{"formula": "Hf-doped Σ11 (113)[1-10] symmetric tilt grain boundary in fcc Ir", "case": "one solute atom per 0.86 nm²", "xc": "RPBE", "remark": "the same calculation in r2SCAN missed its lab check", "impurity segregation energy from substitutional solution in bulk iridium, energetically most favourable site (negative if bound) [eV]": -0.32}